Simulation summary

Compound & Case & Theory & Remark & Stable charge across the gap of GaN [e] \\
\hline
Si on Ga's site near the interface of Si3N4 on the polar faces of GaN & 3.3 Å into the GaN from interface 1, the Ga face, (0001), of GaN against Si3N4 & HSE & one site in one model; shallow levels aren't counted & 1 \\